{"formula": "amorphous-phase InGaZnO4", "case": "O atom (bonded to 1 Ga and 2 Zn; 3.88 Å from the defect) at an O vacancy holding two H (charge 0; as two H on metals; the missing O was bonded to 2 In and 1 Zn; nearest metals In at 2.0 Å, In at 2.4 Å, Zn at 3.2 Å, Ga at 3.3 Å and Ga at 3.6 Å)", "xc": "r2SCAN meta-GGA", "remark": "such values missed their lab check; a learned potential made the glass", "¹⁷O quadrupolar coupling constant C_Q [MHz]": 4.55, "quadrupolar asymmetry": 0.47}